GeSi3 (P-4m2), interstitial B, an ordered alloy; HSE (remark: the guest may have taken a host atom's site; this charge state isn't settled); closest boron–silicon distance, charge state +1: 2.05 Å